a-HfO2 slab with 6.7 surface OH per nm², ZrCl4 adsorbed on a full inhibitor layer of (dimethylamino)trimethylsilane (bound by SiMe3(NMe2) + H* → SiC3H9* + C2H7N; 2.5 per nm²), less one molecule per cell,, 1.19 nm² of surface per supercell / transition-state theory on ωB97M-V//r2SCAN+rVV10 (remark: not checked against measurements; one patch of a glass that a learned potential made; with estimated vibrations) / k_B T² d ln k_des/dT for molecular desorption at 250 °C: 2.43 eV / log10 of the molecular desorption rate constant in s⁻¹ at 150 °C: -9.9 / log10 of the molecular desorption rate constant in s⁻¹ at 250 °C: -4.4 / log10 of the molecular desorption rate constant in s⁻¹ at 350 °C: -0.6